Calculated properties

We ran r2SCAN on the hydrogen-tin pair (H$_{\mathrm{i}}$–Sn$_{\mathrm{Si}}$) in quartz (O$_2$Si) (P3$_2$21) (charge state -1) and found that its Bader charge of one Si atom 3.4 Å from the defect center is 3.21 e, its Bader charge of one O atom 3.7 Å from the defect center is -1.61 e, its Bader charge of one O atom 3.8 Å from the defect center is -1.62 e, its avg. Bader charge (2 O sites, 4.1 Å from defect center) is -1.64 e, its Bader charge of one O atom 4.2 Å from the defect center is -1.62 e and its Bader charge of one O atom 4.4 Å from the defect center is -1.63 e.

We ran r2SCAN on r2SCAN+rVV10 geometries on a surface Si atom (bonded to 3 Si, and to B of the adsorbate; 0.3 Å below the adsorbate-free surface's top heavy atom) beside reacted BF3 (split into BF2 (on Si) and F (on Si)) on bare Si(100), with buckled dimers (p(2×2)) (coverage 0.85 per nm²) (remark: other products may be lower) and found that its ground-state QTAIM charge of Si is 0.53 e and its Q$_{Bader}$ of Si (final state, incl. core-hole charge) is -1.17 e.